{"formula": "dried amorphous SiO2 surface with strained, exposed Si and a free OH density of 1.4 nm⁻²", "case": "C atom (in C6H10; bonded to 2 H and 2 C; one of 2 alike) of reacted 3-hexyne (inserted into a surface Si-O bond), θ = 0.69 nm⁻²", "xc": "r2SCAN ΔSCF on r2SCAN+rVV10 geometries", "remark": "its lab check passed, but had no case like this; one small patch, and a learned potential made the glass; the surface is metastable, as it has a lower form; other products may be lower", "binding energy Eb of the carbon 1s level with respect to the vacuum level of the surface without adsorbates (calibrated to one measured line) [eV]": 290.60}